Simulation summary

r²SCAN predicts that CaRh<sub>2</sub>Zn<sub>3</sub> intermetallic (P6/mmm) has a nearest neighbours (Rh–Zn) of 2.54 Å and a nearest neighbours (Ca–Rh) of 3.11 Å.

r²SCAN predicts that SrCa<sub>2</sub>Cu intermetallic (Cmcm) has a nearest neighbours (Ca–Cu) of 3.05 Å and a nearest neighbours (Sr–Cu) of 3.16 Å.

r²SCAN+rVV10 predicts that C<sub>11</sub>H<sub>13</sub>NO<sub>3</sub> (P2<sub>1</sub>) has a nearest neighbours (C–H) of 1.08 Å, a nearest neighbours (C–O) of 1.22 Å, a nearest neighbours (O–N) of 1.25 Å and a nearest neighbours (C–C) of 1.39 Å.

r²SCAN gives Ta2FeNi (Amm2) a nearest neighbours (Ta–Fe) of 2.48 Å and a nearest neighbours (Ta–Ni) of 2.57 Å.

r²SCAN predicts that Sc<sub>4</sub>CoPdCu<sub>2</sub> intermetallic (R-3m) has a nearest neighbours (Sc–Cu) of 2.70 Å, a nearest neighbours (Sc–Co) of 2.73 Å and a nearest neighbours (Sc–Pd) of 2.82 Å.

r²SCAN+rVV10 gives lanthanum yttrium scandium selenide (La<sub>4</sub>Y<sub>3</sub>ScSe<sub>8</sub>) (R-3m) a nearest neighbours (Sc–Se) of 2.79 Å, a nearest neighbours (Y–Se) of 2.86 Å and a nearest neighbours (La–Se) of 3.02 Å.

r²SCAN gives barium nickel phosphide (BaNi<sub>2</sub>P<sub>3</sub>) (Cmcm) a nearest neighbours (P–P) of 2.11 Å, a nearest neighbours (Ni–P) of 2.19 Å and a nearest neighbours (Ba–P) of 3.30 Å.

r²SCAN gives MnPd<sub>4</sub>Au intermetallic (C2/m) a nearest neighbours (Pd–Pd) of 2.77 Å, a nearest neighbours (Mn–Pd) of 2.78 Å and a nearest neighbours (Pd–Au) of 2.78 Å.

r²SCAN+rVV10 gives CeS<sub>2</sub>I<sub>2</sub> (C2/m) a nearest neighbours (S–S) of 2.05 Å, a nearest neighbours (Ce–S) of 2.78 Å and a nearest neighbours (Ce–I) of 3.11 Å.

r²SCAN+rVV10 gives monoclinic K<sub>2</sub>Rh<sub>2</sub>Se<sub>6</sub>U (C2/m) a nearest neighbours (Rh–Se) of 2.52 Å, a nearest neighbours (U–Se) of 2.81 Å and a nearest neighbours (K–Se) of 3.23 Å.

r²SCAN+rVV10 gives cesium cadmium plutonium selenide (CsCdPuSe<sub>3</sub>) (Cmcm) a nearest neighbours (Cd–Se) of 2.60 Å, a nearest neighbours (Pu–Se) of 2.95 Å and a nearest neighbours (Cs–Se) of 3.59 Å.

r²SCAN predicts that TaPt<sub>12</sub>Al<sub>3</sub> intermetallic (P4/mmm) has a nearest neighbours (Pt–Al) of 2.68 Å, a nearest neighbours (Pt–Pt) of 2.75 Å and a nearest neighbours (Ta–Pt) of 2.77 Å.

r²SCAN gives Nb<sub>5</sub>Se<sub>2</sub>S<sub>2</sub> (C2/m) a nearest neighbours (Nb–S) of 2.48 Å and a nearest neighbours (Nb–Se) of 2.63 Å.

r²SCAN gives Ag3AuZn (C2/m) a nearest neighbours (Au–Zn) of 2.68 Å, a nearest neighbours (Ag–Zn) of 2.77 Å and a nearest neighbours (Ag–Ag) of 2.80 Å.

r²SCAN gives calcium manganese iron carbide (CaMnFeC<sub>2</sub>) (I-4m2) a nearest neighbours (Fe–C) of 1.95 Å, a nearest neighbours (Mn–C) of 1.95 Å and a nearest neighbours (Ca–C) of 2.92 Å.

r²SCAN predicts that Ba<sub>2</sub>Sr<sub>2</sub>Cu intermetallic (P4/mmm) has a nearest neighbours (Sr–Cu) of 3.14 Å, a nearest neighbours (Ba–Cu) of 3.19 Å and a nearest neighbours (Ba–Ba) of 4.44 Å.

r²SCAN gives sodium calcium technetium hydride (NaCa<sub>2</sub>TcH<sub>6</sub>) (Fm-3m) a nearest neighbours (Tc–H) of 1.75 Å, a nearest neighbours (Na–H) of 2.02 Å and a nearest neighbours (Ca–H) of 2.67 Å.

r²SCAN predicts that indium niobium sulfide (InNb<sub>6</sub>S<sub>8</sub>) (P-3) has a nearest neighbours (Nb–S) of 2.46 Å and a nearest neighbours (In–S) of 3.23 Å.

r²SCAN predicts that Nb6PtAg (Pm-3) has a nearest neighbours (Nb–Nb) of 2.55 Å, a nearest neighbours (Nb–Pt) of 2.89 Å and a nearest neighbours (Nb–Ag) of 2.92 Å.

r²SCAN predicts that Ca<sub>2</sub>CuAu<sub>3</sub>Al<sub>4</sub> intermetallic (P-4m2) has a nearest neighbours (Au–Al) of 2.52 Å, a nearest neighbours (Cu–Al) of 2.52 Å and a nearest neighbours (Ca–Au) of 3.28 Å.

r²SCAN gives Nb<sub>4</sub>MnRh<sub>5</sub> intermetallic (P4/mmm) a nearest neighbours (Mn–Rh) of 2.65 Å and a nearest neighbours (Nb–Rh) of 2.77 Å.

r²SCAN gives lanthanum ruthenium antimonide (LaRu<sub>2</sub>Sb<sub>2</sub>) (I4/mmm) a nearest neighbours (Ru–Sb) of 2.58 Å and a nearest neighbours (La–Sb) of 3.48 Å.

r²SCAN gives LaSc4Ga5 (P4/mmm) a nearest neighbours (Sc–Ga) of 2.88 Å and a nearest neighbours (La–Ga) of 3.24 Å.

r²SCAN+rVV10 predicts that Ca<sub>8</sub>As<sub>5</sub>I (I-4) has a nearest neighbours (Ca–As) of 2.89 Å and a nearest neighbours (Ca–I) of 3.18 Å.

r²SCAN gives La6Fe2Au (Immm) a nearest neighbours (Fe–Fe) of 2.24 Å, a nearest neighbours (La–Fe) of 2.78 Å and a nearest neighbours (La–Au) of 3.07 Å.

r²SCAN gives copper manganese sulfide (CuMnS<sub>2</sub>) (P-4m2) a nearest neighbours (Cu–S) of 2.27 Å and a nearest neighbours (Mn–S) of 2.34 Å.

r²SCAN+rVV10 gives rubidium barium protactinium sulfide (RbBaPaS<sub>4</sub>) (I4mm) a nearest neighbours (Pa–S) of 2.55 Å, a nearest neighbours (Ba–S) of 3.11 Å and a nearest neighbours (Rb–S) of 3.17 Å.

r²SCAN predicts that Eu2TiO5 (Pnma) has a nearest neighbours (Ti–O) of 1.77 Å and a nearest neighbours (Eu–O) of 2.31 Å.

r²SCAN+rVV10 gives potassium lithium protactinium selenide (K<sub>3</sub>LiPa<sub>3</sub>Se<sub>8</sub>) (R-3m) a nearest neighbours (Pa–Se) of 2.84 Å, a nearest neighbours (Li–Se) of 2.93 Å and a nearest neighbours (K–Se) of 3.24 Å.

r²SCAN+rVV10 gives Cd<sub>3</sub>AsI<sub>3</sub> (Pm) a nearest neighbours (Cd–As) of 2.54 Å and a nearest neighbours (Cd–I) of 2.81 Å.

r²SCAN predicts that Rh<sub>2</sub>TiAl intermetallic (I4/mmm) has a nearest neighbours (Rh–Al) of 2.64 Å and a nearest neighbours (Rh–Ti) of 2.64 Å.

r²SCAN predicts that lithium cadmium zinc fluoride (LiCdZnF<sub>6</sub>) (P4<sub>2</sub>nm) has a nearest neighbours (Zn–F) of 1.93 Å, a nearest neighbours (Li–F) of 2.00 Å and a nearest neighbours (Cd–F) of 2.13 Å.